Computed values

Compound  Space group  Case  Method  Remark  Result
amorphous SiO2 with a surface OH density of 4.1 nm⁻²  -  band of the Si-O stretch of OH bonded to Si (mixed with the bend of OH bonded to Si; motion of the slab's own bonds; the higher in wavenumber of 2 such; one mode per cell) at the reacting site before the step O-H* + SiMe3(NMe2) → O-SiMe2(NMe2)* + CH4, A_cell = 1.5 nm²  DFT (PBEsol)  such values missed their lab check in r2SCAN+rVV10; one small patch, and a learned potential made the glass  harmonic wavenumber 1057 cm-1
amorphous InGaZnO4 with 6.9 OH per nm²  -  band of the O-H stretch of weakly hydrogen-bonded OH bonded to Ga (one mode per cell) at the reacting site before the step O-H* + HfCl4 → O-HfCl3* + HCl, 1.2 nm² cell  rev-vdW-DF2  such values missed their lab check in r2SCAN+rVV10; one small patch, and a learned potential made the glass  harmonic wavenumber 3661 cm-1
zinc-blende InP  F-43m  N on P's site next to P on In's site, charge 0, C3v symmetry, local vibrational mode: the 3rd highest of 7 found about its light atoms  HSE06 at r²SCAN's lattice  further local modes may be missing  harmonic wavenumber (64-site cell, one k-point) 375 cm-1
otherwise H-saturated Si(110) surface  -  band of the Si-H stretch of SiH bonded to Ge and two Si (one mode per cell) beside the reacting site before the step SiH2Cl2(g) → SiH2Cl* + Cl* (at two bonded surface atoms (bare Ge and bare Ge)), A_cell = 1.3 nm²  DFT (PBEsol)  -  harmonic wavenumber 2061 cm-1
CuAu-I ordered InGaAs2  P-4m2  Si on In's site next to a vacancy of In, In and Ga in alternate (001) planes (the real alloy is mostly random), charge -1, Cs symmetry, local vibrational mode: the highest of 3  HSE06 at r²SCAN's lattice  -  harmonic wavenumber (64-site cell, one k-point) 370 cm-1
bare (0001) surface of β-Si3N4  -  band of the symmetric C-H stretch of CH3 bonded to Si (one mode per cell) at the reacting site after the step SiMe3(NMe2) → SiMe3* + NMe2*, A_cell = 1.5 nm²  rev-vdW-DF2  such values missed their lab check in r2SCAN+rVV10; the product may have lower forms  harmonic wavenumber 2940 cm-1
alpha-GaN  -  Li–P complex (Li_Ga–P_N), charge -2, C3v symmetry, local vibrational mode: the 2nd highest of 7, mostly of atoms other than the defect's Li, 2-fold degenerate  DFT (r2SCAN)  may lie within the host's longitudinal optical band  harmonic wavenumber 760 cm-1
alpha-Ge  -  Bi–N complex (Bi_Ge–N_Ge), at the measured lattice, charge 0, C3v symmetry, local vibrational mode: the only one, 2-fold degenerate  DFT (PBEsol)  -  harmonic wavenumber (64-site cell, one k-point) 541 cm-1
diamond (C)  -  native C interstitial (C_i), charge +1, D2 but nearly D2d symmetry, local vibrational mode: the highest of 2, mainly a stretch of C-C  RPBE at r²SCAN's lattice  -  harmonic wavenumber 1869 cm-1
Cu2O  Pn-3m  Na on Cu's site next to interstitial H, charge +1, C1 symmetry, local vibrational mode: the 3rd highest of 6, a bend or wag of H across its bond to O  HSE06 at r²SCAN's lattice  the structure may be metastable in r2SCAN  harmonic wavenumber 767 cm-1
cubic GaAs  -  As–B complex (As_Ga–B_Ga), charge +1, Cs symmetry, local vibrational mode: the 3rd highest of 3  DFT (r2SCAN)  -  harmonic wavenumber 489 cm-1; harmonic wavenumber (64-site cell, one k-point) 501 cm-1; harmonic wavenumber (¹⁰B in place of ¹¹B at the defect's B) 511 cm-1
zincblende GaP  -  N–Zn complex (N_P–Zn_Ga), charge -1, C3v symmetry, local vibrational mode: the 2nd highest of 2  DFT (r2SCAN)  -  harmonic wavenumber 442 cm-1; harmonic wavenumber (64-site cell, one k-point) 443 cm-1; harmonic wavenumber (¹⁵N in place of ¹⁴N at the defect's N) 430 cm-1
hydroxylated hexagonal La2O3(0001) with 10.0 × 10¹⁴ OH per cm²  -  band of the Hf-Cl stretch of Cl bonded to Hf (one mode per cell) at the reacting site after the step O-H* + O-HfCl3* → (O)2HfCl2* + HCl (earlier: HfCl4 binds at O-H and loses Cl as HCl), A_cell = 1.2 nm²  r²SCAN+rVV10  such values missed their lab check in r2SCAN+rVV10; one of several forms of this termination; the product may have lower forms; less sure, as it couples to atoms that were held  harmonic wavenumber 327 cm-1; harmonic wavenumber with D in place of H 318 cm-1
ordered Hf0.5Zr0.5O2  Pc, monoclinic  H–H complex (H_i–H_i), polar orthorhombic phase, Hf and Zr in alternate (001) planes, charge -2, C1 symmetry, local vibrational mode: the 2nd highest of 6  HSE06 at r²SCAN's lattice  -  harmonic wavenumber (96-site cell, one k-point) 1583 cm-1
cubic Sc2O3  Ia-3  N on O's site next to a vacancy of Sc, charge +1, C1 symmetry, local vibrational mode: the highest of 2  DFT (r2SCAN)  its lab check passed, but had no case like this  harmonic wavenumber 1057 cm-1; harmonic wavenumber (¹⁵N in place of ¹⁴N at the defect's N) 1037 cm-1
hydroxylated alpha-Al2O3 (0001) carrying 15.3 × 10¹⁴ bridging OH/cm²  -  band of the bend of OH bonded to two Al (the 2nd highest in wavenumber of 3 such; one mode per cell) at the reacting site after the step O-H* + SiPh(OMe)3 → O-SiPh(OMe)2* + MeOH, A_cell = 1.4 nm²  rev-vdW-DF2  such values missed their lab check in r2SCAN+rVV10; the product may have lower forms  harmonic wavenumber 880 cm-1
OH-covered monoclinic HfO2(-111) (2.3 terminal OH nm⁻², 2.3 bridging OH nm⁻²)  -  band of the torsion of OH bonded to Hf (one mode per cell) at the reacting site before the step O-H* + Ru(EtCp)(dmpd) → O-Ru(EtCp)* + Hdmpd (dmpd = 2,4-dimethylpentadienyl), A_cell = 1.3 nm²  rev-vdW-DF2  such values missed their lab check in r2SCAN+rVV10  harmonic wavenumber 528 cm-1
clean Si0.25Ge0.75(001)-(2×1) surface  -  band of the bend of SiH bonded to two Ge and Si (the higher in wavenumber of 2 such; one mode per cell) at the reacting site after the step BH3(g) → BH2* + H* (at the two atoms of one dimer (bare Si and bare Si)), A_cell = 2.5 nm²  r²SCAN+rVV10  the product may have lower forms  harmonic wavenumber 613 cm-1; harmonic wavenumber with D in place of H 448 cm-1
clean anatase-phase TiO2 (101)  -  band of the Mo-O stretch of O bonded to Mo (one mode per cell) at the reacting site after the step MoO2Cl* → MoO2* + Cl* (earlier: MoO2Cl2 dissociates at its bond to Cl), A_cell = 1.2 nm²  rev-vdW-DF2  such values missed their lab check in r2SCAN+rVV10; the product may have lower forms  harmonic wavenumber 1001 cm-1
bixbyite In2O3  Ia-3, cubic  N–Zn complex (N_O–Zn_In), charge +3, C1 symmetry, local vibrational mode: the 2nd highest of 3, an asymmetric O-N-O stretch  RPBE at r²SCAN's lattice  its lab check passed, but had no case like this  harmonic wavenumber 906 cm-1
clean Mo(110) surface  -  band of the bend of CH bonded to two C and N (the higher in wavenumber of 2 such; 2 modes per cell) at the reacting site after the step SiH3(NiPr2) → SiH3* + NiPr2*, A_cell = 1.1 nm²  rev-vdW-DF2  such values missed their lab check in r2SCAN+rVV10; the product may have lower forms  harmonic wavenumber (intensity-weighted mean) 1293 cm-1
hydroxylated m-ZrO2(001) surface at a bridging OH coverage of 7.5 nm⁻²  -  band of the bend of OH bonded to two Zr (the highest in wavenumber of 4 such; one mode per cell) at the reacting site after the step O-H* + MoO2Cl2 → O-MoO2Cl* + HCl, A_cell = 1.1 nm²  DFT (PBEsol)  such values missed their lab check in r2SCAN+rVV10; the product may have lower forms  harmonic wavenumber 1169 cm-1